* LiF(100) facet, ligand transfer F* + SiH2Cl2 → Cl* + SiH2FCl, which hands Cl to a top Li atom (originally bonded to 5 F), 1.18 nm² surface cell: r2SCAN+rVV10 (remark: not checked against measurements) adsorption energy before reaction (negative if bound) -0.35 eV, ΔE$_{r}$ from isolated reactants to desorbed products -0.16 eV, reaction energy from the separated reactants to the adsorbed products, before desorption -0.59 eV, energy of the desorbed gaseous product relative to its adsorbed state 0.43 eV
* bare TiN(100) facet, reaction SiH2(NEt2)2 → SiH2(NEt2)* + NEt2* (dissociative adsorption), 1.16 nm² surface cell: rev-vdW-DF2//r2SCAN+rVV10 (remark: not checked against measurements; its electronic state is in doubt) adsorption energy before reaction (negative if bound) -2.31 eV, E(product) − E(separated reactants) -1.17 eV
* Si$_{0.5}$Ge$_{0.5}$(100)-(2×1):H (one H per dimer atom), etch step (*Ge)2(*SiH)Ge• + SF6(g) → (*Ge)2(*SiH)GeF + SF5(g) (the dangling bond taking F from SF6), 1.22 nm² surface cell: r2SCAN+rVV10 (remark: not checked against measurements; one random arrangement of the alloy) reactant adsorption energy (negative if bound) -0.24 eV, relative energy of the separated products (separated reactants = 0) -0.57 eV, reaction energy from separated reactants to adsorbed products -0.94 eV, energy required to desorb the volatile reaction product 0.37 eV
* Si(100)-(2×1), with one H on each dimer atom, etch step (*Si)2SiI2 + I(g) → (*Si)SiI3 + *Si• (I• breaking the Si-Si back bond; once the site has reacted with 1 HI), 1.18 nm² cell: HSE06-D3(BJ)//r2SCAN+rVV10 (remark: not checked against measurements; without the halogen atom's spin-orbit coupling) adsorption energy before reaction (negative if bound) -0.64 eV
* clean TiO$_{2}$(110) (rutile), ligand transfer O* + COF2 → O-COF* + F*, which hands F to a top Ti atom (originally bonded to 5 O), 1.15 nm² surface cell: rev-vdW-DF2//r2SCAN+rVV10 (remark: not checked against measurements; sensitive to the slab's thickness) adsorption energy before reaction (negative if bound) -0.97 eV, energy of the product relative to the separated reactants -2.20 eV
* clean AlAs(001)-c(4×4)β surface, reaction PH3(g) → PH2* + H* (dissociative adsorption) at the two atoms of one dimer (bare As and bare As), site on the central dimer of its block, 1.28 nm² cell: r2SCAN+rVV10 (remark: not checked against measurements) reactant adsorption energy (negative if bound) -0.26 eV
* amorphous Ta2O5 with 4.7 OH per nm², reaction O-Zr(NEtMe)3* + H2O → O-Zr(NEtMe)2(OH)* + HNEtMe (co-reactant's ligand exchange; following O-H* + Zr(NEtMe)4 → O-Zr(NEtMe)3* + HNEtMe; the grafted Zr is bonded to one O and one OH of the surface), 1.27 nm² cell: rev-vdW-DF2//r2SCAN+rVV10 (remark: not checked against measurements; one patch of a glass that a learned potential made) adsorption energy before reaction (negative if bound) -0.80 eV, reaction energy at the most stable site found, from separated reactants to separated products -0.61 eV
* fluorinated rutile SnO2(110), with 9.3 F per nm², ligand transfer F* + AlCl2(CH3) → Cl* + AlFCl(CH3), which hands Cl to a top Sn atom (originally bonded to 5 O and 1 F), 1.29 nm² cell: r2SCAN+rVV10 (remark: not checked against measurements; sensitive to the slab's thickness) adsorption energy before reaction (negative if bound) -1.39 eV, reaction energy from the separated reactants to the adsorbed products, before desorption -1.77 eV, overall reaction energy for the lowest-energy surface structure found, separated reactants to separated products -0.46 eV
* single-layer MoS$_{2}$ with one upper-sublayer S vacancy per 16 upper-sublayer S atoms, etch step PF3(g) → F (on 2 Mo) + PF2 (near the surface, with no covalent bond to it) (PF3 breaking its P-F bond), 1.40 nm² surface cell: rev-vdW-DF2//r2SCAN+rVV10 (remark: not checked against measurements) reactant adsorption energy (negative if bound) -0.23 eV, energy change on forming the product from the separated reactants 1.09 eV
* α-cristobalite SiO$_{2}$(101) with single silanols (one OH per surface Si) at 4.9 per nm², reaction O-Sb(NMe2)2* + H2O → O-Sb(NMe2)(OH)* + HNMe2 (co-reactant's ligand exchange; following O-H* + Sb(NMe2)3 → O-Sb(NMe2)2* + HNMe2; the grafted Sb is bonded to one O of the surface), 1.63 nm² surface cell: HSE06-D3(BJ)//r2SCAN+rVV10 (remark: not checked against measurements) adsorption energy before reaction (negative if bound) -0.67 eV
* hydroxylated monoclinic HfO2(-111), with 2.3 terminal OH and 2.3 bridging OH per nm², reaction O-H* + Cu(hfac)2 → O-Cu(hfac)* + Hhfac (first ligand exchange), 1.31 nm² cell: rev-vdW-DF2//r2SCAN+rVV10 (remark: not checked against measurements; a bond of the adsorbed molecule has already changed) adsorption energy before reaction (negative if bound) -1.87 eV
* otherwise H-saturated Ge(110), reaction GeH3Cl(g) → GeH3* + Cl* (dissociative adsorption) at two bonded surface atoms (bare Ge and bare Ge), 1.36 nm² surface cell: HSE06-D3(BJ)//r2SCAN+rVV10 (remark: not checked against measurements) adsorption energy before reaction (negative if bound) -0.56 eV, E(product) − E(separated reactants) -2.16 eV
* otherwise H-covered 3C-SiC(001)-2×1, reaction CH3Cl(g) → CH3* + Cl* (dissociative adsorption) at the two atoms of one dimer (bare Si and bare Si), 1.52 nm² cell: r2SCAN+rVV10 (remark: not checked against measurements) adsorption energy before reaction (negative if bound) -0.73 eV, E(product) − E(separated reactants) -4.64 eV
* pristine Ta(110) surface, etch step CH3F(g) → CH3 (on 3 Ta) + F (on 3 Ta) (CH3F breaking its C-F bond), 1.23 nm² surface cell: rev-vdW-DF2//r2SCAN+rVV10 (remark: not checked against measurements) adsorption energy before reaction (negative if bound) -0.31 eV, energy of the product relative to the separated reactants -3.30 eV
* clean InAs(001)-β2(2×4), reaction H2O(g) → OH* + H* (dissociative adsorption; OH goes to the In atom and H to the As atom) at a threefold atom at the trench's edge and the dimer atom that it bears (bare In and bare As), 2.96 nm² cell: r2SCAN+rVV10 (remark: not checked against measurements) adsorption energy before reaction (negative if bound) -0.83 eV, E(product) − E(separated reactants) -0.20 eV
* a-Si$_{3}$N$_{4}$ with 4.3 NH$_{2}$/nm² and 4.3 NH/nm², etch step (*N)2(*NH)SiF + HF(g) → (*N)(*NH)SiF2 + *NH (HF breaking the Si-N back bond (to *N), with a neighbouring group of the surface as the proton's relay), central Si with r(Si–F) = 1.61 Å and r(Si–N) = 1.70, 1.78, 1.82 Å before reaction, scissile bond 1.82 Å, A$_{cell}$ = 1.16 nm²: RPBE//r2SCAN+rVV10 (remark: not checked against measurements; one patch of a glass that a learned potential made; one site of one small amorphous model; the surface is metastable, as it has a lower form) reactant adsorption energy (negative if bound) -0.34 eV, reaction energy from separated reactants to product at the most favorable site found -1.71 eV
* alpha-AlF$_{3}$(11-20), ligand transfer F* + Hhfac → hfac* + HF, which hands hfac to a top Al atom (originally bonded to 5 F), 1.39 nm² surface cell: rev-vdW-DF2//r2SCAN+rVV10 (remark: not checked against measurements) adsorption energy before reaction (negative if bound) -1.51 eV, ΔE$_{r}$ from isolated reactants to desorbed products -1.00 eV, reaction energy from the separated reactants to the adsorbed products, before desorption -0.57 eV
* clean α-Al$_{2}$O$_{3}$(0001), etch step SF6(g) → 3 F (each on 1 Al) + SF3 (near the surface, with no covalent bond to it), where the SF3 is held as a cation (SF6 breaking its S-F bond), 1.37 nm² surface cell: HSE06-D3(BJ)//r2SCAN+rVV10 (remark: not checked against measurements) adsorption energy before reaction (negative if bound) -0.42 eV, energy of the product relative to the separated reactants -1.37 eV
* free sheet of graphene, etch step O2(g) → 2 O (each on 2 C) (O2 breaking its O-O bond), 1.30 nm² cell: rev-vdW-DF2//r2SCAN+rVV10 (remark: not checked against measurements) adsorption energy before reaction (negative if bound) -0.11 eV, energy of the product relative to the separated reactants 1.64 eV
* adsorbate-free m-WO$_{3}$(001), etch step CH2F2(g) → CH2F (on 1 O) + F (on 1 W) (CH2F2 breaking its C-F bond), 1.08 nm² surface cell: ωB97M-V//r2SCAN+rVV10 (remark: not checked against measurements) adsorption energy before reaction (negative if bound) -0.61 eV, energy of the product relative to the separated reactants -0.47 eV
* bare GaN(10-10) facet, reaction WF6 → WF5* + F* (dissociative adsorption), 0.99 nm² surface cell: ωB97M-V//r2SCAN+rVV10 (remark: not checked against measurements) adsorption energy before reaction (negative if bound) -2.65 eV, E(product) − E(separated reactants) -2.52 eV
* hydroxylated wurtzite ZnO(0001), with 5.6 bridging OH per nm², reaction O-GaCl2* + H2O → O-GaCl(OH)* + HCl (co-reactant's ligand exchange; following O-H* + GaCl3 → O-GaCl2* + HCl; the grafted Ga is bonded to one O and one OH of the surface), 1.08 nm² cell: rev-vdW-DF2//r2SCAN+rVV10 (remark: not checked against measurements; the polar slab has an unscreened field; the reference surface relaxed to a lower form) adsorption energy before reaction (negative if bound) -1.07 eV, reaction energy after desorption of the gaseous product, relative to the separated reactants 1.88 eV, reaction energy at the most stable site found, from separated reactants to separated products 0.51 eV
* bare Rh(111) surface, reaction NH3 → NH2* + H* (dissociative adsorption), 0.99 nm² surface cell: r2SCAN+rVV10 (remark: not checked against measurements; r2SCAN+rVV10's magnetism here may be an artefact) adsorption energy before reaction (negative if bound) -1.24 eV, E(product) − E(separated reactants) -1.14 eV
* non-crystalline AlOF, ligand transfer F* + NbCl5 → Cl* + NbFCl4, which hands Cl to a top Al atom (originally bonded to 4 F and 2 O), 1.39 nm² surface cell: RPBE//r2SCAN+rVV10 (remark: not checked against measurements; one site of one small amorphous model; the starting site has a lower form) adsorption energy before reaction (negative if bound) -0.36 eV, ΔE$_{r}$ from isolated reactants to desorbed products 0.17 eV, reaction energy from the separated reactants to the adsorbed products, before desorption 1.13 eV, energy of the desorbed gaseous product relative to its adsorbed state -0.96 eV